Computed values

Task: estimate the r²SCAN result for an O atom (bonded to 2 Ga and 1 Zn; 3.72 Å from the defect) at an O vacancy (charge +2; the missing O was bonded to 3 Ga; nearest metals Ga at 1.8 Å, Ga at 2.4 Å, Ga at 2.6 Å, Ga at 2.9 Å and Ga at 3.3 Å) in amorphous Ga-Zn oxide (Ga:Zn = 5:1) (remark: not checked against measurements; a learned potential made the glass; includes a lasting rearrangement of the glass; without the cell's charged background, about 0.2 eV higher per unit of positive charge; with the core hole its sign may differ).
Answer: initial-state ΔBE(O 1s) vs. the O mean in the defect-free film -0.03 eV and ΔEB(O 1s, initial state) with respect to the same site in the defect-free cell 0.08 eV

Task: estimate the r2SCAN with HSE06 band edges result for a Li substitutional on Hf in Hf1 O2 [Pca2_1, No. 29] (remark: the carriers may be the host's own; a charge may not be stable; the host's gap may be too narrow; the carriers probably lie mostly on the host's atoms).
Answer: (3+/+) level relative to the valence band maximum 0.57 eV and (3+/+) level's depth below the conduction band minimum 5.52 eV

Q: What does HSE06 give for a Hg substitutional on Si in 4H-SiC (4H polytype, charge -1, spin 1/2, on the hexagonal site of Si, about C1 symmetry, nucleus: Hg with 4 C at 2.15 to 2.22 Å, part of the defect, 2.22 Å from the atom with the most spin)?
A: The spin density integrated over the atom's Voronoi cell is 0.108 electrons, the s-projected spin magnetization within the atom's PAW sphere is -0.010 electrons, the integrated p spin density inside the atomic PAW sphere is 0.067 electrons and the d contribution to the site's PAW-sphere spin magnetisation is 0.051 electrons.

Q: What does RPBE//rev-vdW-DF2 give for the reaction WCl5(g) + 5/2 chd(g) → W(s) + 5/2 C6H6(g) + 5 HCl(g) (chd: 1,3-cyclohexadiene) (remark: this method missed its lab check, putting depositions too far uphill)?
A: The reaction energy without zero-point or thermal corrections is -0.12 eV, the Gibbs free energy change at 200 °C for gaseous reactants and products each at 1 bar is -2.96 eV, the Gibbs free energy change at 300 °C for gaseous reactants and products each at 1 bar is -3.45 eV and the Gibbs free energy change at 400 °C for gaseous reactants and products each at 1 bar is -3.95 eV.

Q: What does r2SCAN ΔSCF on r2SCAN+rVV10 geometries give for a surface In atom (bonded to 5 O, and to Cl of the adsorbate; 1.1 Å below the adsorbate-free surface's top heavy atom; one of 3 alike) beside reacted ZrCl4 (split into Cl3Zr (on In and O) and Cl (on In)) on bare (111) slab of bixbyite-phase In2O3 (coverage 0.56 × 10¹⁴ cm⁻²) (remark: its lab check passed, but had no case like this; its calibration, in a metal, may not carry over; other products may be lower)?
A: The In 3d5/2 binding energy (referenced to the vacuum level of the adsorbate-free surface, calibrated to one measured line) is 449.84 eV.

Q: What does r2SCAN-D4//ωB97X-D3(BJ) give for the gas-phase ligand-exchange reaction SiH(OCH3)3 + BH3 → SiH2(OCH3)2 + BH2OCH3 (remark: not checked against measurements)?
A: The H(products) − H(reactants) at 298 K is -37.5 kJ/mol.

Task: estimate the G0W0@ωB97X-D3(BJ)//ωB97X-D3(BJ) result for gaseous CH2=CHCN (name: acrylonitrile) (remark: not checked against measurements).
Answer: electron binding energy of occupied level 8, numbered downward from the highest with degenerate levels taken together 21.6 eV, electron binding energy of occupied level 9, numbered downward from the highest with degenerate levels taken together 26.1 eV and electron binding energy of occupied level 10, numbered downward from the highest with degenerate levels taken together 28.6 eV

Q: What does r²SCAN give for Sn [I4_1/amd, No. 141] (A5-type structure, uniaxial tensile stress along [100], all other stress components zero) (remark: this method missed its lab check; the functionals may not fail in the same way)?
A: The σ_ideal/E is 0.056.

Q: What does PBEsol ΔSCF on r2SCAN+rVV10 geometries give for a surface O atom (bonded to 2 Al, and to V of the adsorbate; accepting an H bond from O; 0.1 Å above the adsorbate-free surface's top heavy atom) beside the adsorbed product of the step O-H* + VO(OiPr)3 → O-VO(OiPr)2* + iPrOH on hydroxylated (0001) surface of α-Al2O3 with a bridging OH density of 15.3 nm⁻² (coverage 0.73 × 10¹⁴ cm⁻²) (remark: its lab check passed, but had no case like this; the product may have lower forms)?
A: The O 1s binding energy (referenced to the vacuum level of the adsorbate-free surface, calibrated to one measured line) is 534.91 eV and the O 1s CLS relative to the substrate component is 0.57 eV.

Q: What does PBEsol on HSE06 geometries give for a N–vacancy defect pair (N_{O}–v_{Mg}) in Mg1 O1 (charge +1, spin 1, about Cs symmetry, nucleus: O with 5 Mg at 1.98 to 2.07 Å, 2.54 Å from the atom with the most spin, mean of 2 alike)?
A: The ¹⁷O hyperfine coupling (Axx + Ayy + Azz)/3 is -8.05 MHz, the uniaxial hyperfine constant b of the oxygen-17 nucleus (A∥ = a + 2b) is -6.08 MHz, the ¹⁷O CQ is 0.91 MHz and the spin density integrated over the atom's Voronoi cell is 0.075 electrons.

Q: What does transition-state theory on PBEsol with r2SCAN+rVV10's prefactor give for the Pt monomer at an A step (square microfacet) on Au(111) (remark: the same calculation in r2SCAN+rVV10 missed its lab check on barriers; only a scale, as the barrier is under 3 kT)?
A: The terrace hopping rate per path at 400 °C is 8.3e+10 s⁻¹.

Q: What does HSE06 (relaxed in HSE06) give for interstitial F in amorphous In-Ga-Zn oxide (In:Ga:Zn = 1:4:1) (remark: a learned potential made the glass; not checked against measurements; a lower hop is often missed; one hop doesn't show how mobile it is)?
A: The std. dev. over sites of the minimum single-hop F migration energy, charge state -1 is 0.45 eV.

Task: estimate the r²SCAN result for Al-site Zn at the 30° As-core Shockley partial in Al1 As1 [F-43m, No. 216] (Burgers vector 1/6⟨112⟩, line along ⟨110⟩, glide plane (111), core structure: glide set, with its core atoms paired along the line, one defect per 16.1 Å of line).
Answer: nearest-neighbour distance of Zn in the bulk, charge state -1 2.45 angstrom and Löwdin atomic charge on Zn in the bulk (q = -1) 1.26 e

Q: What does binary-encounter-Bethe (BEB) theory on Hartree-Fock orbitals with an ωB97M-V threshold give for gaseous TePhCl (name: chloro(phenyl)tellurium) (remark: not checked against measurements)?
A: The total electron impact ionisation cross-section at 70 eV is 20.4 Å², the total electron impact ionisation cross-section at 100 eV is 19.4 Å², the total electron impact ionisation cross-section at 200 eV is 15.0 Å², the total electron impact ionisation cross-section at 500 eV is 8.59 Å² and the total electron impact ionisation cross-section at 1000 eV is 5.16 Å².

Task: estimate the rev-vdW-DF2 result for Al(CH3CH(CH2)CH3)3 adsorbed on Al-terminated θ-CuAl2(001) precovered with 5.5 I per nm² (1.83 nm² cell) (remark: this method missed its lab check on clean surfaces; it may split as it lands; the search may have missed a lower arrangement of the layer).
Answer: energy of adsorption (negative = exothermic) -0.83 eV

Task: estimate the r2SCAN+rVV10 result for an antiparallel bilayer of MgCl2 in AbC CbA stacking (sites lettered from the bottom, anions in capitals) (remark: not checked against measurements).
Answer: E − E(AbC AcB) 45.50 meV per unit cell and spacing of the atomic planes bounding the van der Waals gap 3.672 angstrom

Task: estimate the harmonic transition-state theory on r2SCAN+rVV10//rev-vdW-DF2 result for the elementary step IrH(PF3)4* → IrH(PF3)3* + PF3* on Ir(111) at an P precoverage of 5.0 nm⁻² (slab cell with a surface area of 1.61 nm²) (remark: the same calculation in rev-vdW-DF2 missed its lab check on clean surfaces' barriers).
Answer: log10 k_fwd (s⁻¹) at 200 °C 4.5, log10 k_fwd (s⁻¹) at 300 °C 6.0, log10 k_fwd (s⁻¹) at 400 °C 7.0 and log10 of the reactive uptake coefficient per gas-surface collision at T = 300 °C -5.9

Task: estimate the r2SCAN with a full core hole result for an O atom (of a hydroxyl; neighbours In at 2.08 Å (which has 5 O), In at 2.32 Å (6 O), In at 2.39 Å (6 O); H at 1.013 Å; 1.01 Å from the defect) at interstitial H (charge +1; as a hydroxyl; nearest metals Zn at 2.5 Å, In at 2.6 Å, In at 2.6 Å, In at 2.7 Å and In at 3.1 Å) in a-InZnO (In:Zn = 1:1) (remark: such values missed their lab check; a learned potential made the glass; includes a lasting rearrangement of the glass).
Answer: chemical shift of the O K absorption edge onset vs. the same atom with the defect absent 1.98 eV and shift of the intensity-weighted mean energy of the O K-edge absorption vs. the same atom with the defect absent 1.33 eV

Task: estimate the r²SCAN result for an O atom (neighbours In at 2.04 Å (which has 5 O), In at 2.06 Å (6 O), In at 2.10 Å (5 O); 2.69 Å from the defect) at an O vacancy (charge 0; the missing O was bonded to 3 In and 1 Ga; nearest metals In at 1.7 Å, Ga at 1.8 Å, In at 2.2 Å, In at 2.6 Å and Ga at 3.0 Å) in a-InGaO (In:Ga = 1:1) (remark: such values missed their lab check; a learned potential made the glass).
Answer: ¹⁷O quadrupolar coupling constant C_Q 4.28 MHz and electric field gradient asymmetry parameter 0.37

Task: estimate the DD-PBE0 on HSE06 geometries result for a S–vacancy defect pair (S_{C}–v_{C}) in C [Fd-3m, No. 227] (charge -1, spin 1/2, about D3d symmetry, nucleus: C with 3 C at 1.52 to 1.55 Å and 1 S at 1.97 Å, 1.97 Å from the atom with the most spin, mean of 6 alike).
Answer: ¹³C Fermi contact term a 47.8 MHz, axial component b of the carbon-13 hyperfine tensor (A∥ = a + 2b) 8.89 MHz and spin density integrated over the atom's Voronoi cell 0.089 electrons

Q: What does DD-PBE0 on HSE06 geometries give for N on O's site next to a vacancy of In in InGaZnO4 [P2/m] (Ga and Zn ordered in rows, charge +1, spin 1/2, on the In site with 6 O at a mean 2.19 Å and the O site with 1 Ga and 3 In at a mean 2.15 Å, about C1 symmetry, nucleus: O with 1 N at 1.37 Å and 2 In at 2.21 to 2.26 Å, 1.37 Å from the atom with the most spin)?
A: The ¹⁷O hyperfine coupling (Axx + Ayy + Azz)/3 is -19.5 MHz, the uniaxial hyperfine constant b of the oxygen-17 nucleus (A∥ = a + 2b) is -25.3 MHz, the ¹⁷O CQ is -10.8 MHz and the spin density integrated over the atom's Voronoi cell is 0.134 electrons.

Task: estimate the G0W0@ωB97X-D3(BJ)//ωB97X-D3(BJ) result for gaseous TaF5 (name: tantalum pentafluoride) (remark: not checked against measurements).
Answer: electron binding energy of occupied level 1, numbered downward from the highest with degenerate levels taken together 15.4 eV, electron binding energy of occupied level 2, numbered downward from the highest with degenerate levels taken together 15.6 eV, electron binding energy of occupied level 3, numbered downward from the highest with degenerate levels taken together 16.5 eV, electron binding energy of occupied level 4, numbered downward from the highest with degenerate levels taken together 17.8 eV, electron binding energy of occupied level 5, numbered downward from the highest with degenerate levels taken together 17.9 eV and electron binding energy of occupied level 6, numbered downward from the highest with degenerate levels taken together 18.3 eV

Task: estimate the RPBE on r2SCAN+rVV10 geometries result for polar o-phase (Pca21) Hf0.5Zr0.5O2(001) with RuAl(110) top and bottom contacts shorted together (8 cation planes thick, ordered alloy, CsCl-type RuAl strained to fit the film, abrupt single-domain model, polarization counted from cubic fluorite, with 1 O removed for each outermost cation at its top interface) (remark: not checked against measurements; a band edge may be pinned at the Fermi level).
Answer: ΦBn(P↑) − ΦBn(P↓), averaged over both interfaces -0.69 eV

Q: What does LDA give for polar orthorhombic (Pca21) Hf0.5Zr0.5O2 with Sn on 6.25% of the cation sites ((111) film with εxx = εyy = +2% in the film plane, one Hf15Zr15Sn2O64 SQS supercell, homogeneous reversal, former spacer layers carrying the polarization afterwards and former polar layers acting as spacers) (remark: the same calculation in r2SCAN+rVV10 missed its lab check; another path to the same state is lower; real films switch at far lower fields)?
A: The intrinsic coercive field from the maximum slope of the switching path, forward is 15.5 MV/cm and the backward intrinsic coercive field (maximum-slope estimate from the switching path) is 15.6 MV/cm.